At the r2SCAN+rVV10, for the best-conducting or the mean polarisation level, YHCl [P4/nmm, tetragonal] shows a lowest plasmon energy (best-conducting or mean polarization) of 2.59 eV.
At the r2SCAN, for the best-conducting or the mean polarisation level, ordered Ba0.5Sr0.5 [Pm-3m, cubic] shows a lowest plasmon energy (best-conducting or mean polarization) of 5.67 eV.
According to r2SCAN, for the best-conducting or the mean polarisation, full-Heusler YPd2Bi (remark: above a zero of ε1 at 0.60 eV that is too damped to count) has a lowest plasmon energy (best-conducting or mean polarization) of 12.26 eV.
At the r2SCAN, for the best-conducting or the mean polarisation level, ScNbC2 [R-3m, rhombohedral] (remark: above a zero of ε1 at 0.58 eV that is too damped to count) shows a lowest plasmon energy (best-conducting or mean polarization) of 16.23 eV.
According to r2SCAN, for the best-conducting or the mean polarisation, SrIn7 [P4/mmm] has a lowest plasmon energy (best-conducting or mean polarization) of 11.08 eV.
At the r2SCAN, for the best-conducting or the mean polarisation level, BaGe3 [P6_3/mmc, hexagonal] shows a lowest plasmon energy (best-conducting or mean polarization) of 11.56 eV.
According to r2SCAN, for the best-conducting or the mean polarisation, Co3Al2Si4 [P-3m1, trigonal] (remark: above a zero of ε1 at 2.52 eV that is too damped to count) has a lowest plasmon energy (best-conducting or mean polarization) of 19.63 eV.
According to r2SCAN, for the best-conducting or the mean polarisation, 3R-Nb2CS2 (remark: above a zero of ε1 at 0.56 eV that is too damped to count) has a lowest plasmon energy (best-conducting or mean polarization) of 22.12 eV.
At the r2SCAN, for the best-conducting or the mean polarisation level, Ca4Ga3Si5 [Pmm2, orthorhombic] (remark: above a zero of ε1 at 1.80 eV that is too damped to count) shows a lowest plasmon energy (best-conducting or mean polarization) of 13.89 eV.
At the r2SCAN+rVV10, for the best-conducting or the mean polarisation level, ZrSBr [Pmmn, orthorhombic] (wavelength: 633, thickness: 10) shows a lowest plasmon energy (best-conducting or mean polarization) of 2.27 eV.
According to r2SCAN, for the best-conducting or the mean polarisation, Ba2SrO2 [P-3m1, trigonal] has a lowest plasmon energy (best-conducting or mean polarization) of 2.28 eV.
At the r2SCAN, for the best-conducting or the mean polarisation level, SrRu2Sb2 [I4/mmm, tetragonal] (remark: above a zero of ε1 at 1.46 eV that is too damped to count) shows a lowest plasmon energy (best-conducting or mean polarization) of 11.94 eV.
At the r2SCAN+D4, for the best-conducting or the mean polarisation level, Zr2Se [P6_3/mmc, hexagonal] shows a lowest plasmon energy (best-conducting or mean polarization) of 9.22 eV.
According to PBE, for the best-conducting or the mean polarisation, Mg4AlB [P6/mmm, hexagonal] (wavelength: 250, thickness: 10) has a lowest plasmon energy (best-conducting or mean polarization) of 12.07 eV.
According to PBEsol, for the best-conducting or the mean polarisation, MgAgZn [Imma, orthorhombic] (wavelength: 350, thickness: 10) has a lowest plasmon energy (best-conducting or mean polarization) of 9.93 eV.
At the r2SCAN, for the best-conducting or the mean polarisation level, CaPtGa [Pnma, orthorhombic] shows a lowest plasmon energy (best-conducting or mean polarization) of 12.05 eV.